DFT results

| formula | space group | system | method | remark | result |
|---|---|---|---|---|---|
| iridium monosilicide | Pnma, no. 62 | Pd_Si | PBEsol on r2SCAN geometries | not checked against measurements | defect formation energy of dissolved Pd, chemical potentials fixed by bulk Pd and bulk Si 3.01 eV |
| pentatitanium trisilicide | P63/mcm, no. 193 | Y_Ti, most stable of the symmetry-inequivalent sites, chemical-potential limits from the pure elements or the onset of spontaneous vacancies, other compounds neglected | RPBE on r2SCAN geometries | not checked against measurements | solution energy of Y under Ti-rich conditions, relative to bulk Y 0.80 eV; solution energy of Y under Si-rich conditions, relative to bulk Y -0.41 eV |
| Os | P63/mmc | In on Os's site | RPBE on r2SCAN geometries | not checked against measurements | solution energy of In relative to bulk In 2.25 eV |
| RuAl | Pm-3m | Cd on Ru's site, rich limits set by the pure elements or spontaneous vacancies, ignoring other compounds | RPBE on r2SCAN geometries | not checked against measurements | solution energy of Cd under Ru-rich conditions, relative to bulk Cd 1.15 eV; solution energy of Cd under Al-rich conditions, relative to bulk Cd -0.12 eV |
| nickel disilicide | Fm-3m, no. 225 | La_Ni, element-rich limits at μi = μi(pure element) or where a vacancy formation energy reaches zero, other compounds neglected | DFT-r2SCAN | not checked against measurements | solution energy of La under Ni-rich conditions, relative to bulk La 5.59 eV; solution energy of La under Si-rich conditions, relative to bulk La 5.25 eV |
| iridium oxide | P42/mnm, no. 136 | bound B–vacancy pair, with the vacancy on the O site,, B coordinated to 3 O, host Ir displaced off-site, vacancy formation energy included, B from B2H6 releasing H2, removed O referenced to elemental O | r2SCAN+rVV10 on rescaled r2SCAN geometries | not checked against measurements | solution energy without ZPE correction 2.56 eV; solution energy including r2SCAN zero-point energy 2.25 eV |
| excess Rh atom in non-crystalline As2Se3 | - | charge q = -1, EF − E_VBM = Eg/2, mean of the per-cell minimum-energy sites | DD-PBE0 on r2SCAN geometries | not checked against measurements; a learned potential made the glass; the guest binds to a flaw of the glass in some cells | solution energy relative to a free Rh atom -5.78 eV |
| tantalum hemicarbide | P-3m1, no. 164 | Ti_Ta, element-rich limits at μi = μi(pure element) or where a vacancy formation energy reaches zero, other compounds neglected | DFT-r2SCAN | not checked against measurements | solution energy of Ti under Ta-rich conditions, relative to bulk Ti -0.25 eV; solution energy of Ti under C-rich conditions, relative to bulk Ti -1.35 eV |
| dimolybdenum carbide | Pbcn, no. 60 | Be_Mo | RPBE on r2SCAN geometries | not checked against measurements | defect formation energy of dissolved Be, chemical potentials fixed by bulk Be and bulk Mo 1.24 eV |
| NbB2 | P6/mmm | Hf on Nb's site | PBEsol on r2SCAN geometries | not checked against measurements | defect formation energy of dissolved Hf, chemical potentials fixed by bulk Hf and bulk Nb -0.86 eV |
| purple plague | Fm-3m, no. 225 | Nb_Al | optB86b-vdW on r2SCAN geometries | not checked against measurements | defect formation energy of dissolved Nb, chemical potentials fixed by bulk Nb and bulk Al 1.83 eV |
| zirconium | P63/mmc, no. 194 | C–vacancy complex, C 6-fold coordinated to Zr, vacancy creation included, relative to C in diamond | RPBE on rescaled r2SCAN geometries | not checked against measurements; a site further from the vacancy may bind it more | solution energy without ZPE correction 0.33 eV |